Simulation summary

Ce(C2O4)(H2O)7⁺ (aq), capped square antiprismatic, doublet, ligand bound by 2 carboxyl O; ligand, in any protonation state: oxalate
functional: ωB97M-V/SMD//B3LYP-D4 with no outer waters
lowest Ce–O(carboxyl) Wiberg bond index: 0.39
WBI_max for Ce–O(carboxyl): 0.42
minimum Ce–water Wiberg bond order: 0.27
Ce–H₂O Wiberg bond order (highest value): 0.28